DFT results

r2SCAN+rVV10 gives the ligand transfer F* + Si(CH3)4 → CH3* + SiF(CH3)3, which hands CH3 to a top Ti atom (originally bonded to 4 O and 2 F) on fluorinated anatase TiO2(101) (10.3 F nm⁻²) (1.16 nm² cell) a C-Ti distance at the transition state (a bond that the reaction forms) of 2.16 Å, a Si-F distance at the transition state (a bond that the reaction forms) of 2.23 Å, a Si-C distance at the transition state (a bond that the reaction breaks) of 2.41 Å, a F-Ti distance at the transition state (a bond that the reaction breaks) of 1.91 Å and a lower bound on the transition state's imaginary frequency of 135 cm-1.